First-principles data

diamond cubic Si (Fd-3m), Pt on Si's site next to Te on Si's site, net spin 0 μB at charge +2 and 1 μB at charge +1
functional: r2SCAN
mass-weighted displacement ΔQ between the charge states (+2/+1): 1.84 amu^½ Å
largest displacement of an atom between the charge states (+2/+1): 0.10 Å

zinc-blende ZnSe (F-43m), titanium substitutional on zinc, total magnetic moment 1 μB for q = +1 and 2 μB for q = 0
functional: DD-r²SCAN
mass-weighted displacement ΔQ between the charge states (+1/0): 2.20 amu^½ Å
largest displacement of an atom between the charge states (+1/0): 0.09 Å

monoclinic HfO2, interstitial fluorine complexed with a calcium substitutional on hafnium, M_tot = 1 μ_B at q = -2, M_tot = 0 μ_B at q = -3, metastable state at q = -2
functional: r2SCAN
remark: one charge is never the lowest (negative U)
mass-weighted displacement ΔQ between the charge states (-2/-3): 3.33 amu^½ Å
largest displacement of an atom between the charge states (-2/-3): 0.21 Å

periclase (MgO), vanadium substitutional on magnesium, total magnetic moment 0 μB for q = +3 and 1 μB for q = +2
functional: HISS
mass-weighted displacement ΔQ between the charge states (+3/+2): 1.12 amu^½ Å
largest displacement of an atom between the charge states (+3/+2): 0.10 Å